DFT results

We ran DFT-r2SCAN on BaMo$_{3}$Te$_{3}$ (space group No. 176) and found that its density ρ is 7.23 g/cm³, its E$_{hull}$ (compound itself excluded from the hull) is 71 meV/atom, its atomisation energy per atom is 4.39 eV per atom and its DOS at the Fermi level is 0.42 per eV per atom.